First-principles data

According to r²SCAN, F(i)–Ga(Ge) in Ge (at the measured lattice, charge 0, C1 but nearly Cs symmetry, atom: the defect's F, with 1 Ge and 1 Ga as neighbours) has a highest local vibrational mode (LVM) frequency with only this atom allowed to move of 529 cm-1, a middle principal Einstein frequency of the atom with the rest of the lattice held fixed of 201 cm-1 and an Einstein wavenumber along the softest principal axis (all other atoms fixed) of 93 cm-1.
At the r²SCAN level, P(Te) in cadmium telluride (CdTe) (charge -1, Td symmetry, atom: the defect's P, with 4 Cd as neighbours) shows a highest local vibrational mode (LVM) frequency with only this atom allowed to move of 287 cm-1, a middle principal Einstein frequency of the atom with the rest of the lattice held fixed of 287 cm-1 and an Einstein wavenumber along the softest principal axis (all other atoms fixed) of 286 cm-1.
According to PBEsol at r2SCAN's lattice, O on N's site next to a vacancy of N in wurtzite AlN [P63mc] (charge -1, Cs symmetry, atom: the defect's O, with 3 Al as neighbours) has a highest local vibrational mode (LVM) frequency with only this atom allowed to move of 587 cm-1.
At the r²SCAN level, interstitial H next to interstitial H in zinc-blende ZnS [F-43m] (charge 0, D2d symmetry, atom: one of the defect's two H, with 1 H as neighbours) shows a highest local vibrational mode (LVM) frequency with only this atom allowed to move of 3049 cm-1, a middle principal Einstein frequency of the atom with the rest of the lattice held fixed of 703 cm-1 and an Einstein wavenumber along the softest principal axis (all other atoms fixed) of 387 cm-1.